DFT results

[r2SCAN+rVV10] Pt2SeS3 (No. 166): net magnetization = 0.00 μB/atom